{"compound": "Ti₃Co₅", "space_group": "Cmmm, No. 65", "method": "r²SCAN", "remark": "metallic, and in good metals electrons carry most of the heat", "ratio of bulk modulus to shear modulus": 2.12, "longitudinal wave speed cL [km/s]": 6.23, "S-wave velocity VS [km/s]": 3.35, "average speed of sound [km/s]": 3.74, "θD [K]": 479, "theoretical minimum κL [W/m·K]": 1.3}
{"compound": "V", "space_group": "Pm3̄n, No. 223", "method": "r²SCAN", "remark": "metallic, and in good metals electrons carry most of the heat", "ratio of bulk modulus to shear modulus": 4.76, "longitudinal wave speed cL [km/s]": 6.24, "S-wave velocity VS [km/s]": 2.53, "average speed of sound [km/s]": 2.86, "θD [K]": 358, "theoretical minimum κL [W/m·K]": 1.1, "expt.": "V (A2, Im-3m): Debye temperature = 399.3 K; V (Im-3m): longitudinal speed of sound = 6023 m/s (293 K); V (bcc, Im-3m): transverse speed of sound = 2.756 km/s (polycrystal, powder-sintered, textured)"}
{"compound": "Ba₄GaTaO₈", "space_group": "Cmmm, No. 65", "method": "r²SCAN", "ratio of bulk modulus to shear modulus": 2.13, "longitudinal wave speed cL [km/s]": 4.97, "S-wave velocity VS [km/s]": 2.67, "average speed of sound [km/s]": 2.98, "θD [K]": 354, "theoretical minimum κL [W/m·K]": 0.92}
{"compound": "Dy₄B₄O₁₁F₂", "space_group": "C2/c, No. 15", "method": "r²SCAN", "ratio of bulk modulus to shear modulus": 2.21, "longitudinal wave speed cL [km/s]": 5.97, "S-wave velocity VS [km/s]": 3.17, "average speed of sound [km/s]": 3.54, "θD [K]": 491, "theoretical minimum κL [W/m·K]": 1.5}
{"compound": "BaAuSb", "space_group": "P6₃/mmc, No. 194", "method": "r2SCAN+rVV10", "remark": "metallic, and in good metals electrons carry most of the heat", "ratio of bulk modulus to shear modulus": 1.68, "longitudinal wave speed cL [km/s]": 3.39, "S-wave velocity VS [km/s]": 1.96, "average speed of sound [km/s]": 2.17, "θD [K]": 207, "theoretical minimum κL [W/m·K]": 0.41}
{"compound": "Nb2PdPt3", "space_group": "Pmm2", "method": "r²SCAN", "remark": "metallic, and in good metals electrons carry most of the heat", "ratio of bulk modulus to shear modulus": 2.41, "longitudinal wave speed cL [km/s]": 5.02, "S-wave velocity VS [km/s]": 2.60, "average speed of sound [km/s]": 2.91, "θD [K]": 345, "theoretical minimum κL [W/m·K]": 0.90}
{"compound": "HgCdTe₂", "space_group": "Cm, No. 8", "method": "r2SCAN+rVV10", "ratio of bulk modulus to shear modulus": 3.19, "longitudinal wave speed cL [km/s]": 2.99, "S-wave velocity VS [km/s]": 1.41, "average speed of sound [km/s]": 1.58, "θD [K]": 144, "theoretical minimum κL [W/m·K]": 0.30}
{"compound": "Rh₂CrGa", "space_group": "Fm3̄m, No. 225", "method": "r²SCAN", "remark": "metallic, and in good metals electrons carry most of the heat", "ratio of bulk modulus to shear modulus": 4.43, "longitudinal wave speed cL [km/s]": 5.19, "S-wave velocity VS [km/s]": 2.16, "average speed of sound [km/s]": 2.45, "θD [K]": 305, "theoretical minimum κL [W/m·K]": 0.93}